Q: What does BEEF-vdW on rev-vdW-DF2 geometries give for an ordered monolayer of the amine C10H6F17N (R-NH2 → RNH2*, R = 1H,1H,2H,2H-perfluorodecyl) on bare Ta(110) surface (coverage 3.26 molecules nm⁻², 1 per surface cell) (remark: not checked against measurements)?
A: The energy of reaction per attached molecule starting from the unfunctionalised substrate and the gas (negative if downhill) is -1.65 eV and the Φ_bare is 4.99 eV.

Task: estimate the rev-vdW-DF2 result for an ordered monolayer of the thiol C6HF5S (R-SH → RS* + ½ H2, R = pentafluorophenyl) on bare Cu(100) surface (coverage 3.16 molecules nm⁻², 2 per surface cell) (remark: not checked against measurements; without the metal adatoms that real thiolates bind).
Answer: energy of reaction per attached molecule starting from the unfunctionalised substrate and the gas (negative if downhill) -1.68 eV and areal reaction energy ΔE/A (uncoated surface and gas as reference, ΔE < 0 favorable) -5.3 eV/nm²

Task: estimate the BEEF-vdW on rev-vdW-DF2 geometries result for an ordered monolayer of the thiol C4H10S (R-SH → RS* + ½ H2, R = butyl) on bare Al(111) surface (coverage 3.63 molecules nm⁻², 1 per surface cell) (remark: not checked against measurements; a thicker slab binds a little more weakly).
Answer: energy of reaction per attached molecule starting from the unfunctionalised substrate and the gas (negative if downhill) -1.29 eV

Task: estimate the optB88-vdW on rev-vdW-DF2 geometries result for an ordered monolayer of the silanetriol C4H12O3Si (O-H* + R-Si(OH)3 → O-Si(OH)2R* + H2O, R = butyl) on OH-terminated 4H-SiC(0001), one OH per outermost Si atom (coverage 4.88 molecules nm⁻², 2 per surface cell) (remark: not checked against measurements; on the hexagonally stacked one of this polytype's two terraces; the silanes aren't cross-linked).
Answer: energy of reaction per attached molecule starting from the unfunctionalised substrate and the gas (negative if downhill) -0.32 eV

Task: estimate the BEEF-vdW on rev-vdW-DF2 geometries result for an ordered monolayer of the amine C4H11N (R-NH2 → RNH2*, R = butyl) on bare ZrN(100) (3.82 molecules per nm², 2 per cell) (remark: not checked against measurements).
Answer: energy of reaction per attached molecule starting from the unfunctionalised substrate and the gas (negative if downhill) -0.88 eV and Φ_bare 2.70 eV

Task: estimate the r²SCAN+rVV10 on rev-vdW-DF2 geometries result for an ordered monolayer of the thiol C6H5F9S (R-SH → RS* + ½ H2, R = 1H,1H,2H,2H-perfluorohexyl) on bare Au(111) surface (coverage 2.75 molecules nm⁻², 1 per surface cell) (remark: not checked against measurements; without the metal adatoms that real thiolates bind; without the herringbone reconstruction).
Answer: energy of reaction per attached molecule starting from the unfunctionalised substrate and the gas (negative if downhill) -1.22 eV

Q: What does rev-vdW-DF2 give for an ordered monolayer of the carboxylic acid C7HF5O2 (R-COOH → RCOO* + ½ H2, R = pentafluorophenyl) on bare Ir(111) (3.14 molecules per nm², 2 per cell) (remark: not checked against measurements; a thicker slab probably binds a little more strongly)?
A: The energy of reaction per attached molecule starting from the unfunctionalised substrate and the gas (negative if downhill) is -1.21 eV and the areal reaction energy ΔE/A (uncoated surface and gas as reference, ΔE < 0 favorable) is -3.8 eV/nm².

Task: estimate the BEEF-vdW on rev-vdW-DF2 geometries result for an ordered monolayer of the carboxylic acid C12H24O2 (R-COOH → RCOO* + ½ H2, R = undecyl) on bare Ni(111) (5.5 molecules per nm², 2 per cell) (remark: not checked against measurements).
Answer: energy of reaction per attached molecule starting from the unfunctionalised substrate and the gas (negative if downhill) -1.12 eV and Φ_bare 5.28 eV

Q: What does r²SCAN+rVV10 on rev-vdW-DF2 geometries give for an ordered monolayer of the phosphonic acid C7H9O3P (R-PO(OH)2 → RPO3H* + H*, R = benzyl, H* on a surface anion) on bare rutile SnO2(110) (4.66 molecules per nm², 2 per cell) (remark: not checked against measurements; sensitive to the slab's thickness; not every molecule is bonded to the surface; a proton has passed between the heads, so the equation gives their average form)?
A: The energy of reaction per attached molecule starting from the unfunctionalised substrate and the gas (negative if downhill) is -3.15 eV.

Q: What does BEEF-vdW on rev-vdW-DF2 geometries give for an ordered monolayer of the phosphonic acid C7H9O3P (R-PO(OH)2 → RPO3H* + ½ H2, R = benzyl) on bare Co(0001) surface (coverage 3.17 molecules nm⁻², 1 per surface cell) (remark: not checked against measurements)?
A: The energy of reaction per attached molecule starting from the unfunctionalised substrate and the gas (negative if downhill) is -1.45 eV and the Φ_bare is 5.14 eV.

Task: estimate the r²SCAN+rVV10 on rev-vdW-DF2 geometries result for an ordered monolayer of the alcohol C10H5F17O (R-OH → RO* + ½ H2, R = 1H,1H,2H,2H-perfluorodecyl) on clean TiN(100) (coverage 3.74 molecules nm⁻², 2 per surface cell) (remark: not checked against measurements).
Answer: energy of reaction per attached molecule starting from the unfunctionalised substrate and the gas (negative if downhill) -2.28 eV and Φ_bare 2.78 eV

Q: What does optB88-vdW on rev-vdW-DF2 geometries give for an ordered monolayer of the amine C10H6F17N (R-NH2 → RNH2*, R = 1H,1H,2H,2H-perfluorodecyl) on Ta-terminated (0001) face of θ-TaN (coverage 2.69 molecules nm⁻², 1 per surface cell) (remark: not checked against measurements; the uncoated surface has a lower, rebuilt form)?
A: The energy of reaction per attached molecule starting from the unfunctionalised substrate and the gas (negative if downhill) is -2.32 eV.

Task: estimate the BEEF-vdW on rev-vdW-DF2 geometries result for an ordered monolayer of the carboxylic acid C13H23F3O2 (R-COOH → RCOO* + H*, R = 12,12,12-trifluorododecyl, H* on a surface anion) on clean wurtzite ZnO(101̄0) (coverage 2.39 molecules nm⁻², 2 per surface cell) (remark: not checked against measurements).
Answer: energy of reaction per attached molecule starting from the unfunctionalised substrate and the gas (negative if downhill) -3.03 eV

Q: What does optB88-vdW on rev-vdW-DF2 geometries give for an ordered monolayer of the carboxylic acid C12H25NO2 (R-COOH → RCOO* + H*, R = 11-aminoundecyl, H* on a surface anion) on bare monoclinic WO₃(001) substrate (coverage 3.69 molecules nm⁻², 2 per surface cell) (remark: not checked against measurements; protons moved, so the layer isn't quite the equation's product)?
A: The energy of reaction per attached molecule starting from the unfunctionalised substrate and the gas (negative if downhill) is -2.74 eV.

Task: estimate the optB88-vdW on rev-vdW-DF2 geometries result for an ordered monolayer of the carboxylic acid C12H25NO2 (R-COOH → RCOO* + H*, R = 11-aminoundecyl, H* on a surface anion) on bare rutile TiO2(110) (3.49 molecules per nm², 2 per cell) (remark: not checked against measurements; sensitive to the slab's thickness; protons moved, so the layer isn't quite the equation's product).
Answer: energy of reaction per attached molecule starting from the unfunctionalised substrate and the gas (negative if downhill) -3.10 eV

Q: What does rev-vdW-DF2 give for an ordered monolayer of the alcohol C10H5F17O (R-OH → RO* + ½ H2, R = 1H,1H,2H,2H-perfluorodecyl) on bare Ag(111) surface (coverage 2.78 molecules nm⁻², 1 per surface cell) (remark: not checked against measurements)?
A: The energy of reaction per attached molecule starting from the unfunctionalised substrate and the gas (negative if downhill) is -0.44 eV, the areal reaction energy ΔE/A (uncoated surface and gas as reference, ΔE < 0 favorable) is -1.2 eV/nm² and the Φ_bare is 4.77 eV.